formula; functional; interfacial separation [Å]
film of Ir(001) on SrHfO3(001) (orthorhombic perovskite type); r²SCAN+rVV10; 1.95